| compound | space group | case | method | remark | result |
|---|---|---|---|---|---|
| bare (110) face of tungsten | - | reaction MoO2(acac)2 → MoO(acac)2* + O* (MoO2(acac)2 = bis(acetylacetonato)dioxomolybdenum), 1.48 nm² cell | r2SCAN+rVV10 | this method missed its lab check on barriers; a higher saddle may lie on the way; other bonds change too; the saddle may be that of another motion | transition-state energy relative to the separated reactants -6.26 eV; largest barrier from a minimum on the path itself 0.12 eV |
| gas-phase reaction TaCl(OiPr)4 → TaCl(OiPr)3 + OiPr | - | - | ωB97M(2)//PBE0-D3(BJ) | not checked against measurements | DH_298 (bond dissociation enthalpy) 451.2 kJ mol⁻¹ |
| diamond cubic Si | Fd-3m | Hᵢ defect, with the pure elements as reservoirs | HSE | not checked against measurements | formation energy with the Fermi level at midgap 1.44 eV; thermodynamically stable charge state at EF = E_VBM + Eg/2 1 e; defect formation energy at the valence band maximum (q = +1) 0.87 eV; defect formation energy at the valence band maximum (q = -1) 2.47 eV |
| SiClF₃ on the Si-terminated (110) surface of Mo₃Si | - | - | detailed balance with unit sticking on r2SCAN+rVV10//rev-vdW-DF2 | the same calculation in rev-vdW-DF2 missed its lab check on binding energies | log10 k_des (s⁻¹) at 200 °C 12.7; log10 k_des (s⁻¹) at 300 °C 13.1; log10 k_des (s⁻¹) at 400 °C 13.4 |
| the reaction SiH2CH3* → SiHCH3* + H* on Si-terminated PtSi(011) (axes b < a < c) | - | - | RPBE//rev-vdW-DF2 | - | reaction barrier measured from the adsorbed reactant 0.89 eV |
| gaseous ClF2 | - | name: chlorine difluoride | B2GP-PLYP-D3(BJ)//ωB97X-D3(BJ) | not checked against measurements | vertical ionization energy 12.86 eV; adiabatic IE 10.86 eV; vertical electron affinity EA_v 3.54 eV; AEA 4.74 eV; vertical detachment energy of the anion 5.11 eV |
| a-Ta₂O₅ (4.7 OH/nm²) | - | reaction Ru(acac)2(CO)2 → Ru(acac)(CO)2* + acac* (Ru(acac)2(CO)2 = bis(acetylacetonato)dicarbonylruthenium), 1.27 nm² cell | r2SCAN+rVV10 | this method missed its lab check on barriers; crowded by its periodic images; from a constrained structure, not a true saddle; one patch of a glass that a learned potential made; the slab has a lower form | activation barrier relative to the adsorbed state 2.12 eV |
| gaseous Zr(SiMe3)Cl3⁺ | - | doublet, cation of: trichloro(trimethylsilyl)zirconium | ωB97X-D3(BJ) | - | zero-point energy correction 3.123 eV |
| slab of AlN(0001) with NH₃ on one quarter of the topmost Al atoms and NH₂ on all the others | - | etch step *Al + *NH2 + HF(g) → *Al-F + NH3(g) (HF turning NH2 into NH3), 1.00 nm² cell | r2SCAN+rVV10 | the polar slab has an unscreened field | zero-point energy correction to the reaction energy from separated reactants to separated products 0.01 eV |
| gas-phase Ir(CO)(NO) fragmentation yielding Ir(NO) and CO | - | - | B2GP-PLYP-D3(BJ)//ωB97X-D3(BJ) | not checked against measurements | bond dissociation energy D_0 2.53 eV |
| wurtzite Al₀.₇₅Sc₀.₂₅N with Si on 4.17% of the cation sites and C on 4.17% of the anion sites | - | stress-free, one quasi-random Al34Sc12Si2C2N46 cell | r2SCAN+rVV10 | - | mean Born effective charge of Al, ⊥ c 2.61 e; mean Z*zz of Al (z ∥ c) 2.72 e; mean Born effective charge of Sc, ⊥ c 3.03 e; mean Z*zz of Sc (z ∥ c) 3.30 e; mean Born effective charge of Si, ⊥ c 2.96 e; mean Z*zz of Si (z ∥ c) 3.45 e |
| zinc-blende AlAs | F-43m | Zn on Al's site, charge -1, no free-carrier scattering, 1e20 defects/cm³ | HSE06 (partly with r2SCAN force constants) + T-matrix and Boltzmann transport | the same calculation in r2SCAN missed its lab check on dopants that give free carriers | mean rate of pure mass-difference scattering of phonons by defects at 0.5 THz 0.0042 ns⁻¹; mean rate of pure mass-difference scattering of phonons by defects at 1 THz 0.082 ns⁻¹; mean rate of pure mass-difference scattering of phonons by defects at 1.5 THz 0.60 ns⁻¹; mean rate of pure mass-difference scattering of phonons by defects at 2 THz 3.7 ns⁻¹; mean rate of pure mass-difference scattering of phonons by defects at 3 THz 20 ns⁻¹; mean rate of pure mass-difference scattering of phonons by defects at 4 THz 12 ns⁻¹ |
| Ta((CH3)3CN) adsorbed on N-terminated ε-TaN(10-11) | - | - | optB88-vdW//rev-vdW-DF2 | the same calculation in rev-vdW-DF2 missed its lab check | formation energy relative to Ta(s), CH₄(g), NH₃(g) and H₂(g) 1.68 eV |
| pristine mixed-dimer-terminated GaP(001)-2×4 | - | reaction AsH3(g) → AsH2* + H* (dissociative adsorption; AsH2 goes to the Ga atom and H to the P atom) at the two atoms of one dimer (bare Ga and bare P), 2.36 nm² cell | r2SCAN+rVV10 | not checked against measurements | adsorption energy of the reactant before it reacts (negative values mean binding) -0.56 eV; reaction energy ΔE, separated reactants → product -1.14 eV |
| tetragonal (P42/nmc) ZrO2 with N on 3.12% of the anion sites and F on 3.12% of the anion sites | - | stress-free, Zr32O60N2F2 cell | HSE | the same calculation in r2SCAN+rVV10 missed its lab check | tr(ε^S)/3 (static, relative) 57.7; lowest principal low-frequency permittivity at constant strain, electronic plus ionic 19.3; intermediate principal low-frequency dielectric constant at constant strain, ionic plus electronic 67.8; highest principal static relative permittivity at constant strain 86.1 |
| Cu(100) (clean surface) | - | ordered monolayer of the alkyne C6H10 (R-C≡CH → RCC* + ½ H2, R = butyl), 4.51 molecules per nm², 2 per cell | rev-vdW-DF2 | this kind of calculation missed its lab check; such changes were mostly too negative | work function change upon coating -1.73 eV |